Simulation summary

[rev-vdW-DF2] Al(N(CH3)2)(EtCp) adsorbed on Al/Ir-terminated IrAl(110): minimum adsorbate–surface Al–Ir distance = 2.50 Å, minimum Al(ads)-Al(surf) bond distance = 2.56 Å, minimum adsorbate–surface C–Ir distance = 2.22 Å, minimum adsorbate–surface C–Al distance = 2.30 Å, longest C–C bond in the adsorbed species = 1.53 Å, Al–C bond length in the adsorbate = 2.17 Å